First-principles data

PH₃ adsorbate on Si–CH₃-functionalized α-cristobalite SiO₂(101) (Si–CH₃: 4.9 nm⁻²), non-dissociative adsorption, θ = 0.61 nm⁻²
functional: r2SCAN+rVV10
remark: not checked against measurements
adsorption energy E_ads (negative = exothermic): -0.18 eV

SiH₃Cl on 2×1-reconstructed Si₀.₅Ge₀.₅(100) with both atoms of each dimer capped by one H, non-dissociative adsorption, θ = 0.82 nm⁻²
functional: ωB97M-V//r2SCAN+rVV10
remark: not checked against measurements; one random arrangement of the alloy
adsorption energy E_ads (negative = exothermic): -0.35 eV

adsorption structure of OH on bare, non-hydroxylated α-Al₂O₃(0001), non-dissociative adsorption, θ = 0.73 nm⁻²
functional: rev-vdW-DF2//r2SCAN+rVV10
remark: not checked against measurements
adsorption energy E_ads (negative = exothermic): -2.39 eV

ZnMe2 adsorbed on fluorinated monoclinic HfO2(-111), with 18.3 F per nm², non-dissociative adsorption, θ = 0.76 nm⁻²
functional: HSE06-D3//r2SCAN+rVV10
remark: not checked against measurements; the surface is metastable, as it has a lower form
adsorption energy E_ads (negative = exothermic): -0.51 eV

adsorbed H₂ on Ru(0001) with preadsorbed O at 11.8 atoms/nm², 1.02 nm² of surface per periodic cell
functional: r2SCAN+rVV10//rev-vdW-DF2
remark: the same calculation in rev-vdW-DF2 missed its lab check on clean surfaces; a stray imaginary mode, so a lower structure may lie near
E_ads (negative if bound): -0.08 eV

CH₃C(CH₂)CH₃ adsorbed on (101̄1)-oriented ε-TaN terminated by nitrogen atoms
functional: optB88-vdW//rev-vdW-DF2
remark: the same calculation in rev-vdW-DF2 missed its lab check
E_ads (negative if bound): -1.90 eV
formation energy w.r.t. CH₄(g) + H₂(g): 1.37 eV

SiHCl3 adsorbed on fluorinated wurtzite ZnO(10-10), with 11.9 F per nm², coverage 0.75 per nm², intact
functional: ωB97M-V//r2SCAN+rVV10
remark: not checked against measurements; the surface is metastable, as it has a lower form; at best metastable, as a reacted form is lower in r2SCAN+rVV10
adsorption energy E_ads (negative = exothermic): -0.54 eV

EtSH adsorbed on Si(111), with one CH3 on each top Si atom, non-dissociative adsorption, θ = 0.87 nm⁻²
functional: r2SCAN+rVV10
remark: not checked against measurements
adsorption energy E_ads (negative = exothermic): -0.26 eV

Ru(acac)3 adsorbed on Mo(110), with half a layer of O in threefold hollows (2×1), non-dissociative adsorption, θ = 0.55 nm⁻²
functional: rev-vdW-DF2
remark: not checked against measurements; partly dissociated, with a bond stretched by over 18%
adsorption energy E_ads (negative = exothermic): -1.63 eV

GeH4 adsorbed on fluorinated monoclinic ZrO2(-111), with 18.0 F per nm², coverage 0.75 per nm², intact
functional: RPBE-D3//r2SCAN+rVV10
remark: not checked against measurements; the surface is metastable, as it has a lower form
adsorption energy E_ads (negative = exothermic): -0.20 eV

trisilylamine adsorbed on TiN(111), with a full layer of NH in the places of the next N, non-dissociative adsorption, θ = 1.08 nm⁻²
functional: vdW-DF2
remark: not checked against measurements; an idealized termination
adsorption energy E_ads (negative = exothermic): -0.49 eV

SiHI3 adsorbed on Si/Ti-terminated C54-TiSi2(131) (axes a < b < c)
functional: rev-vdW-DF2
remark: this method missed its lab check; an adsorbate has partly split; some starts fell apart, so it may be short-lived
E_ads (negative if bound): -2.63 eV
formation energy E_f with respect to gaseous HI, SiH₄ and H₂: -4.64 eV